Calculated properties

r2SCAN gives the (100) surface of D022 VNi3 (space group I4/mmm) (5.2 Å film) (remark: doubtful: it includes the strain energy of another functional's geometry) a surface energy of 2.99 J/m2. PET-OMat-S (machine-learned potential) gives a (11-20)-oriented ordered Hf0.5Zr0.5N surface (space group P-6m2) (d_slab = 4.8 Å) a surface energy of 2.00 J/m2. PBEsol gives a substitutional Rb impurity at the Cs site in B1 CsH (1 in every 27 substituted) a lattice constant a of 6.247 Å, a mean distance from the doped site to its 6 nearest neighbours of 3.038 Å and a change in volume per atom of -0.614 %. PBE gives the (11-20) surface of ScInAlN3 (space group P3m1) (7.9 Å film) a surface energy of 1.98 J/m2.